Computed values

orthorhombic Ru3Ir (Imm2) | DFT-r2SCAN | mean density of states in a window of roughly ±0.2 eV centred on EF 0.785 states/eV per atom | mean carrier speed at the Fermi energy 6.020 10⁵ m/s